amorphous SiO2 with 4.1 OH per 100 Å² of surface, reaction PhPO3H2 → C6H6O3P* + H* (by O-H scission, opening one of the surface's Si-O bonds; PhPO3H2 = phenylphosphonic acid), in-plane cell area 1.45 nm², pressure of the gas 10 Pa; transition-state theory on rev-vdW-DF2//r2SCAN+rVV10 (remark: this method missed its lab check on sticking probabilities; one patch of a glass that a learned potential made; the product can fall back, so it assumes a further step that takes 1 s; the slab has a lower form; with estimated vibrations); log10 of the net rate per site in s⁻¹, ignoring competing reactions (150 °C): -5.4; log10 of the net rate per site in s⁻¹, ignoring competing reactions (250 °C): -5.8; log10 of the net rate per site in s⁻¹, ignoring competing reactions (350 °C): -7.5; log10 of the net rate per site in s⁻¹, ignoring competing reactions (450 °C): -8.7
amorphous Al2O3 with 7.2 OH per 100 Å² of surface, reaction [C2H5S]* + MoCl5 → Cl* + [C2H5S]MoCl4 at a full inhibitor layer of ethanethiol (bound by EtSH + OH* → C2H5S* + H2O; 4.5 per nm²), in-plane cell area 1.11 nm², pressure of the gas 10 Pa; transition-state theory on rev-vdW-DF2//r2SCAN+rVV10 (remark: not checked against measurements; from a constrained structure, not a true saddle; one patch of a glass that a learned potential made; the slab has a lower form; with estimated vibrations); log10 of the net rate per site in s⁻¹, ignoring competing reactions (250 °C): 3.1; log10 of the net rate per site in s⁻¹, ignoring competing reactions (400 °C): 1.9; log10 of the net rate per site in s⁻¹, ignoring competing reactions (550 °C): 1.1
bare (110) face of molybdenum, reaction [O]* + MoO2Cl2 → Cl* + [O]MoO2Cl* at a full inhibitor layer of CF3COOH (bound by CF3COOH → C2OF3* + O* + ½ H2; 3.9 per nm²), in-plane cell area 1.54 nm², pressure of the gas 10 Pa; transition-state theory on optB88-vdW//r2SCAN+rVV10 (remark: not checked against measurements; the product can fall back, so it assumes a further step that takes 1 s; with estimated vibrations); log10 of the net rate per site in s⁻¹, ignoring competing reactions (250 °C): -10.8; log10 of the net rate per site in s⁻¹, ignoring competing reactions (400 °C): -11.1; log10 of the net rate per site in s⁻¹, ignoring competing reactions (550 °C): -11.6
bare (111) face of copper, reaction HfCp(NMe2)3 → Hf(C5H5)(NMe2)2* + NMe2* (HfCp(NMe2)3 = (cyclopentadienyl)tris(dimethylamido)hafnium) at a full inhibitor layer of butylphosphonic acid (bound by BuPO3H2 → PC4H10O3* + ½ H2; 5.4 per nm²), in-plane cell area 1.48 nm², pressure of the gas 10 Pa; transition-state theory on rev-vdW-DF2//r2SCAN+rVV10 (remark: not checked against measurements; a surface atom is drawn up, over an unknown barrier; from a constrained structure, not a true saddle; its electronic state is in doubt; the final products' energy is unknown; the inhibitors move aside, over an unknown barrier; with estimated vibrations); log10 of the net rate per site in s⁻¹, ignoring competing reactions (150 °C): -42.2; log10 of the net rate per site in s⁻¹, ignoring competing reactions (250 °C): -35.2; log10 of the net rate per site in s⁻¹, ignoring competing reactions (350 °C): -30.4
bare (0001) face of ruthenium, reaction [C2H3O2]* + Ru(chd)(CO)3 → [C2H3O2]Ru(chd)(CO)2* + CO (Ru(chd)(CO)3 = tricarbonyl(1,3-cyclohexadiene)ruthenium) at a full inhibitor layer of acetic acid (bound by AcOH → C2H3O2* + ½ H2; 7.6 per nm²), in-plane cell area 1.57 nm², pressure of the gas 10 Pa; transition-state theory on optB88-vdW//r2SCAN+rVV10 (remark: not checked against measurements; an unconfirmed saddle; with estimated vibrations); log10 of the net rate per site in s⁻¹, ignoring competing reactions (150 °C): -24.0; log10 of the net rate per site in s⁻¹, ignoring competing reactions (250 °C): -20.2; log10 of the net rate per site in s⁻¹, ignoring competing reactions (350 °C): -17.6
amorphous HfO2 with 6.7 OH per 100 Å² of surface, reaction SiH3Me → SiH2Me* + H* (SiH3Me = methylsilane), in-plane cell area 1.19 nm², pressure of the gas 10 Pa; transition-state theory on rev-vdW-DF2//r2SCAN+rVV10 (remark: this method missed its lab check on sticking probabilities; one patch of a glass that a learned potential made; the product can fall back, so it assumes a further step that takes 1 s; the product is barely a minimum; with estimated vibrations); log10 of the net rate per site in s⁻¹, ignoring competing reactions (150 °C): -18.7; log10 of the net rate per site in s⁻¹, ignoring competing reactions (250 °C): -17.7; log10 of the net rate per site in s⁻¹, ignoring competing reactions (350 °C): -17.1; log10 of the net rate per site in s⁻¹, ignoring competing reactions (450 °C): -16.6
amorphous TiO2 with 4.1 OH per nm², reaction O-H* + MoCl5 → O-MoCl4* + HCl at a full inhibitor layer of bis(dimethylamino)dimethylsilane (bound by SiMe2(NMe2)2 + H* → SiC4H12N* + C2H7N; 2.0 per nm²), 1.46 nm² cell, gas at 10 Pa; transition-state theory on rev-vdW-DF2//r2SCAN+rVV10 (remark: not checked against measurements; one patch of a glass that a learned potential made; the adsorbed precursor is ionized, so this holds only at about one per cell; with estimated vibrations); log10 of the net rate per site in s⁻¹, ignoring competing reactions (250 °C): 0.8; log10 of the net rate per site in s⁻¹, ignoring competing reactions (400 °C): 0.5; log10 of the net rate per site in s⁻¹, ignoring competing reactions (550 °C): 0.4
bare TiN(100), reaction Mo(cht)(CO)3 → C10H7MoO3* + H* (by C-H scission, on the surface's metal atoms; Mo(cht)(CO)3 = tricarbonyl(cycloheptatriene)molybdenum) at a full inhibitor layer of butanethiol (bound by BuSH → C4H9S* + ½ H2; 5.6 per nm²), 1.78 nm² cell, gas at 10 Pa; transition-state theory on rev-vdW-DF2//r2SCAN+rVV10 (remark: not checked against measurements; from a constrained structure, not a true saddle; its electronic state is in doubt; other bonds change too; the final products' energy is unknown; the inhibitors move aside, over an unknown barrier; the reference layer relaxed to a lower form; with estimated vibrations); log10 of the net rate per site in s⁻¹, ignoring competing reactions (150 °C): -84.3; log10 of the net rate per site in s⁻¹, ignoring competing reactions (250 °C): -68.9; log10 of the net rate per site in s⁻¹, ignoring competing reactions (350 °C): -58.3
a-Si3N4 surface bearing 4.3 NH2 groups and 4.3 NH groups per nm², reaction N-H* + Ru(dmpd)2 → N-Ru(dmpd)* + Hdmpd (Ru(dmpd)2 = bis(2,4-dimethylpentadienyl)ruthenium) at a full inhibitor layer of acetic acid (bound by AcOH + NH2* → C2H3O2* + NH3; 4.3 per nm²), in-plane cell area 1.16 nm², pressure of the gas 10 Pa; transition-state theory on r2SCAN+rVV10 (remark: not checked against measurements; a higher saddle may lie on the way; a spectator ligand has slipped on or left its metal; its edge-sharing tetrahedra may be unusually reactive; one patch of a glass that a learned potential made; the slab has a lower form; with estimated vibrations); log10 of the net rate per site in s⁻¹, ignoring competing reactions (150 °C): -33.5; log10 of the net rate per site in s⁻¹, ignoring competing reactions (250 °C): -27.5; log10 of the net rate per site in s⁻¹, ignoring competing reactions (350 °C): -23.4
bare (0001) face of cobalt, reaction Ru(EtCp)2 → Ru(EtCp)* + EtCp* (Ru(EtCp)2 = bis(ethylcyclopentadienyl)ruthenium) at a full inhibitor layer of acetic acid (bound by AcOH → C2H3O2* + ½ H2; 6.8 per nm²), in-plane cell area 1.47 nm², pressure of the gas 10 Pa; transition-state theory on rev-vdW-DF2//r2SCAN+rVV10 (remark: not checked against measurements; a structure isn't fully relaxed; a surface atom is drawn up, over an unknown barrier; from a constrained structure, not a true saddle; the final products' energy is unknown; with estimated vibrations); log10 of the net rate per site in s⁻¹, ignoring competing reactions (150 °C): -60.0; log10 of the net rate per site in s⁻¹, ignoring competing reactions (250 °C): -48.8; log10 of the net rate per site in s⁻¹, ignoring competing reactions (350 °C): -41.1
hydroxylated monoclinic ZrO2(-111), with 4.5 bridging OH per nm², reaction O-H* + Ru(EtCp)2 → O-Ru(EtCp)* + EtCpH (Ru(EtCp)2 = bis(ethylcyclopentadienyl)ruthenium) at a full inhibitor layer of trimethoxy(propyl)silane (bound by Si(nPr)(OMe)3 + H* → SiC5H13O2* + CH4O; 2.3 per nm²), 1.33 nm² cell, gas at 10 Pa; transition-state theory on HSE06-D3(BJ)//r2SCAN+rVV10 (remark: not checked against measurements; from a constrained structure, not a true saddle; the final products' energy is unknown; with estimated vibrations); log10 of the net rate per site in s⁻¹, ignoring competing reactions (150 °C): -50.4; log10 of the net rate per site in s⁻¹, ignoring competing reactions (250 °C): -41.1; log10 of the net rate per site in s⁻¹, ignoring competing reactions (350 °C): -34.8
bare (110) face of tungsten, reaction TaCl5 → TaCl4* + Cl* at a full inhibitor layer of butanethiol (bound by BuSH → C4H9* + S* + ½ H2; 2.7 per nm²), in-plane cell area 1.48 nm², pressure of the gas 10 Pa; transition-state theory on rev-vdW-DF2//r2SCAN+rVV10 (remark: not checked against measurements; from a constrained structure, not a true saddle; other bonds change too; the inhibitors move aside, over an unknown barrier; the product can fall back, so it assumes a further step that takes 1 s; the top may be a constrained point on the way into the layer; with estimated vibrations); log10 of the net rate per site in s⁻¹, ignoring competing reactions (250 °C): -4.6; log10 of the net rate per site in s⁻¹, ignoring competing reactions (400 °C): -6.8; log10 of the net rate per site in s⁻¹, ignoring competing reactions (550 °C): -8.1